First-principles data

At the r2SCAN+D3(BJ) level, Na2H16SO12 (space group P-1) (+0.75% biaxial strain in the (001) plane) shows an electron effective mass of 0.52 electron masses.
According to HSE06, Zn3TlInSe6 (space group R3) has an electron effective mass of 0.14 electron masses.
At the HSE06+D3(BJ) level, C8H7ClO2Ru (space group P-1) (+3% biaxial strain in the (001) plane) shows an electron effective mass of 2.81 electron masses.
At the HSE06 level, Ca4SbBr5 (space group C2/m) shows an electron effective mass of 0.47 electron masses.
At the rVV10 level, Pb2GeCl6 (space group C2/m) (constrained to the Pb2GeBr6 lattice) shows an electron effective mass of 0.76 electron masses.
According to rVV10, C9H7P3 (space group P-1) (-1% biaxial strain in the (001) plane) has an electron effective mass of 1.55 electron masses.
According to r2SCAN+D3(BJ), C2H4P4 (space group Cc) (at 1.5 GPa) has an electron effective mass of 0.78 electron masses.
At the HSE06 level, LiLu2NbO6 (space group P21/c) shows an electron effective mass of 1.26 electron masses.